uncovered (111) face of iridium, Ir atom (bonded to 5 C, and to 3 Ir of the surface) of intact adsorbed (1,3-cyclohexadiene)(methylcyclopentadienyl)iridium, at a coverage of 0.98/nm² by r²SCAN ΔSCF on r²SCAN+rVV10 geometries (remark: not checked against measurements; partly dissociated, with a bond stretched by over 18%; less sure for a transition metal in a compound) -> core-level Ir 4f7/2 binding-energy shift (relative to Ir bonded to 9 C in gaseous Ir(MeCp)(chd), after adding the adsorbate-free surface's work function) -0.21 eV, initial-state part of the Ir 4f7/2 shift (relative to Ir bonded to 9 C in gaseous Ir(MeCp)(chd), after adding the adsorbate-free surface's work function) 2.37 eV, final-state (screening) part of the Ir 4f7/2 shift (relative to Ir bonded to 9 C in gaseous Ir(MeCp)(chd), after adding the adsorbate-free surface's work function) -2.58 eV